Simulation summary

Task: estimate the DFT-HSE06 result for N on O's site with added H near the interface of amorphous Al2O3 on amorphous InGaZnO4 (2.5 Å into the amorphous InGaZnO4 from interface 1) (remark: one site in one model).
Answer: total spin magnetisation in charge state +1 1 Bohr magnetons and largest Hirshfeld atomic magnetic moment, on N, in charge state +1 0.77 Bohr magnetons

Task: estimate the DFT-HSE06 result for a Si dangling bond (backed by two O and one Si) with B in place of the Si near the interface of SiO2 on Si(110) (1.4 Å into the a-SiO2 from interface 1) (remark: one site in one model).
Answer: total spin magnetisation in charge state 0 0.00 Bohr magnetons, length of the shortest bond formed by the B atom, with O, charge state 0 1.356 Å and IAO-based partial atomic charge on B at total charge 0 0.42 e

Task: estimate the DFT-HSE06 result for an O vacancy with added NH near the interface of amorphous SiO2 on amorphous InGaZnO4 (model 2) (1.2 Å into the amorphous InGaZnO4 from interface 1) (remark: one site in one model).
Answer: total spin magnetisation in charge state 0 0.00 Bohr magnetons

Q: What does DFT-HSE06 give for a Si dangling bond with three O neighbors and an added F atom near the polar 4H-SiC/SiO2 interface (4.6 Å into a-SiO2 from interface 1 (a-SiO2 on Si-face (0001) 4H-SiC)) (remark: one site in one model)?
A: The total spin magnetisation in charge state 0 is 0.00 Bohr magnetons, the length of the shortest bond formed by the F atom, with Si, charge state 0 is 1.568 Å and the IAO-based partial atomic charge on F at total charge 0 is -0.53 e.